We ran DFT-HSE06 on carbon substituting for oxygen in C-type yttrium sesquioxide and found that its d_NN(C–Y) at q = -2 is 2.21 Å and its C dopant offset from the lattice site at q = -2 is 0.10 Å.